Relaxed structures from a DFT study of CH3CHI adsorbed on Ir(111) precovered with 2.5 Me-amd per nm²

They can include metastable forms and reference structures, such as a clean host or a free molecule. Learned potentials proposed many of the starting structures, and made any amorphous part.

A slab (C18H40IIr150N8), relaxed in rev-vdW-DF2 with the first 100 atoms held:
217
Lattice="13.643 0 0 -6.8215 11.8152 0 0 0 30" pbc="T T F"
Ir 1.364 0.788 6
Ir 4.093 0.788 6
Ir 6.821 0.788 6
Ir 9.55 0.788 6
Ir 12.279 0.788 6
Ir 0 3.151 6
Ir 2.729 3.151 6
Ir 5.457 3.151 6
Ir 8.186 3.151 6
Ir 10.914 3.151 6
Ir -1.364 5.514 6
Ir 1.364 5.514 6
Ir 4.093 5.514 6
Ir 6.822 5.514 6
Ir 9.55 5.514 6
Ir -2.729 7.877 6
Ir 0 7.877 6
Ir 2.729 7.877 6
Ir 5.457 7.877 6
Ir 8.186 7.877 6
Ir -4.093 10.24 6
Ir -1.364 10.24 6
Ir 1.364 10.24 6
Ir 4.093 10.24 6
Ir 6.822 10.24 6
Ir 0 0 8.228
Ir 2.729 0 8.228
Ir 5.457 0 8.228
Ir 8.186 0 8.228
Ir 10.914 0 8.228
Ir -1.364 2.363 8.228
Ir 1.364 2.363 8.228
Ir 4.093 2.363 8.228
Ir 6.822 2.363 8.228
Ir 9.55 2.363 8.228
Ir -2.729 4.726 8.228
Ir 0 4.726 8.228
Ir 2.729 4.726 8.228
Ir 5.457 4.726 8.228
Ir 8.186 4.726 8.228
Ir -4.093 7.089 8.228
Ir -1.364 7.089 8.228
Ir 1.364 7.089 8.228
Ir 4.093 7.089 8.228
Ir 6.821 7.089 8.228
Ir -5.457 9.452 8.228
Ir -2.729 9.452 8.228
Ir 0 9.452 8.228
Ir 2.729 9.452 8.228
Ir 5.457 9.452 8.228
Ir 0 1.575 10.456
Ir 2.729 1.575 10.456
Ir 5.457 1.575 10.456
Ir 8.186 1.575 10.456
Ir 10.914 1.575 10.456
Ir -1.364 3.938 10.456
Ir 1.364 3.938 10.456
Ir 4.093 3.938 10.456
Ir 6.822 3.938 10.456
Ir 9.55 3.938 10.456
Ir -2.729 6.301 10.456
Ir 0 6.301 10.456
Ir 2.729 6.301 10.456
Ir 5.457 6.301 10.456
Ir 8.186 6.301 10.456
Ir -4.093 8.665 10.456
Ir -1.364 8.665 10.456
Ir 1.364 8.665 10.456
Ir 4.093 8.665 10.456
Ir 6.821 8.665 10.456
Ir -5.457 11.027 10.456
Ir -2.729 11.027 10.456
Ir 0 11.027 10.456
Ir 2.729 11.027 10.456
Ir 5.457 11.027 10.456
Ir 1.364 0.788 12.684
Ir 4.093 0.788 12.684
Ir 6.821 0.788 12.684
Ir 9.55 0.788 12.684
Ir 12.279 0.788 12.684
Ir 0 3.151 12.684
Ir 2.729 3.151 12.684
Ir 5.457 3.151 12.684
Ir 8.186 3.151 12.684
Ir 10.914 3.151 12.684
Ir -1.364 5.514 12.684
Ir 1.364 5.514 12.684
Ir 4.093 5.514 12.684
Ir 6.822 5.514 12.684
Ir 9.55 5.514 12.684
Ir -2.729 7.877 12.684
Ir 0 7.877 12.684
Ir 2.729 7.877 12.684
Ir 5.457 7.877 12.684
Ir 8.186 7.877 12.684
Ir -4.093 10.24 12.684
Ir -1.364 10.24 12.684
Ir 1.364 10.24 12.684
Ir 4.093 10.24 12.684
Ir 6.822 10.24 12.684
Ir 5.46 0.02 14.9
Ir 8.192 0.009 14.883
Ir 1.362 2.358 14.871
Ir 4.099 2.364 14.902
Ir 6.811 2.371 14.948
Ir 9.544 2.382 14.902
Ir 12.277 2.359 14.875
Ir 0.001 4.748 14.915
Ir 2.74 4.714 14.913
Ir 5.455 4.709 14.937
Ir 8.191 4.724 14.906
Ir 10.904 4.724 14.894
Ir -4.094 7.11 14.909
Ir -1.346 7.083 14.912
Ir 1.361 7.085 14.904
Ir 4.096 7.083 14.875
Ir 6.821 7.098 14.913
Ir -2.743 9.443 14.896
Ir 0.016 9.444 14.904
Ir 2.715 9.441 14.909
Ir 5.458 9.452 14.912
Ir -4.107 11.803 14.898
Ir 4.113 11.802 14.916
Ir 8.169 9.441 14.961
Ir 6.821 11.787 14.954
Ir 2.693 1.58 17.033
Ir -2.732 6.3 17.043
Ir 2.748 6.293 17.047
Ir 8.204 6.311 17.05
Ir 4.057 8.627 17.049
Ir -1.374 8.692 17.045
Ir -2.693 11.04 17.03
Ir 8.208 1.55 17.071
Ir -0.01 1.607 17.06
Ir 10.913 1.582 17.054
Ir -1.358 3.92 17.054
Ir 1.35 3.919 17.061
Ir 5.429 6.308 17.058
Ir 0.013 11.031 17.053
Ir 2.718 11.039 17.056
Ir 5.445 1.571 17.189
Ir 4.07 3.926 17.189
Ir 6.858 3.959 17.154
Ir -0.01 6.304 17.188
Ir 6.768 8.644 17.191
Ir -4.068 8.684 17.188
Ir 1.347 8.663 17.197
Ir 5.441 11.021 17.186
Ir -5.406 11.05 17.184
Ir 9.587 3.938 17.269
N 5.17 1.633 19.232
N 4.065 3.699 19.24
N 0.087 6.456 19.245
N 1.269 8.474 19.249
N 6.513 8.729 19.234
N -4.004 8.931 19.238
N 5.436 10.799 19.239
N -5.104 10.998 19.234
C 9.585 4.083 19.295
H 6.593 0.122 19.448
H 0.538 0.899 19.415
H 11.758 0.984 19.442
H -1.343 4.956 19.41
H -3.18 7.026 19.423
H 7.716 7.042 19.442
H 1.962 10.43 19.448
H 3.443 5.68 19.461
H 9.778 5.105 19.649
I 7.33 4.006 19.817
C 4.488 2.593 19.869
C 0.77 7.41 19.887
C 5.849 9.696 19.87
C -4.418 10.039 19.865
C 11.66 0.056 20.02
C 1.305 0.362 19.991
C 5.764 0.558 20.026
H 9.818 2.052 20.004
H 11.298 3.037 20.027
C 3.434 4.744 20.041
C -0.572 5.423 20.038
C 6.926 7.564 20
C -3.246 7.953 20.012
C 1.925 9.507 20.044
H 2.146 1.066 20.131
H 6.094 6.846 20.122
C 10.211 3.057 20.211
H -2.206 8.288 20.192
H -1.781 11.56 20.217
H 3.759 11.706 20.191
H 2.377 4.502 20.261
H 0.127 4.617 20.338
H 2.967 9.226 20.282
H -1.062 5.835 20.937
H 0.874 0.101 20.972
H 12.163 0.208 20.99
H 6.176 0.929 20.979
H 3.975 4.922 20.987
H -3.729 7.718 20.977
H 7.327 7.828 20.993
H 1.38 9.724 20.978
C 4.183 2.434 21.345
H 10.043 3.3 21.276
C 5.537 9.512 21.343
C -4.064 10.196 21.331
C 1.008 7.275 21.378
H 5.258 8.47 21.544
H -3.029 9.878 21.51
H 4.175 1.379 21.636
H 3.201 2.86 21.584
H 2.001 7.66 21.643
H 0.96 6.228 21.692
H 4.707 10.149 21.661
H -4.158 11.231 21.669
H 4.935 2.949 21.968
H 0.265 7.839 21.966
H -4.71 9.569 21.97
H 6.407 9.749 21.978
